| Compound | System | Method | Remark | Lower bound on log10(r_uptake on W(110) / r_uptake on Si3N4) at 150 °C | Lower bound on log10(r_uptake on W(110) / r_uptake on Si3N4) at 250 °C | Lower bound on log10(r_uptake on W(110) / r_uptake on Si3N4) at 350 °C | Upper bound of log_10(r_W(110)/r_Si3N4), r = uptake rate, at 150 °C | Upper bound of log_10(r_W(110)/r_Si3N4), r = uptake rate, at 250 °C | Upper bound of log_10(r_W(110)/r_Si3N4), r = uptake rate, at 350 °C |
|---|---|---|---|---|---|---|---|---|---|
| bare W(110) versus amorphous Si3N4 with 4.3 NH2 and 4.3 NH per nm² | initial uptake of HfCl4 after the inhibitor benzaldehyde (100 Pa; a full layer wherever it stays), at 10 Pa precursor | transition-state theory on optB88-vdW//r2SCAN+rVV10 (no better than guessing on published processes) | r2SCAN+rVV10 missed its lab check on sticking probabilities; first steps on ideal surfaces, not a film's selectivity; one patch of a glass that a learned potential made; the limits are for a further step that takes 1 s or no time; the slab has a lower form; this approach missed its lab check on selectivity; uptake on Si3N4 may be too high; uptake on W(110) is rough | -1.7 | -4.8 | -6.9 | 0.0 | 0.0 | 0.0 |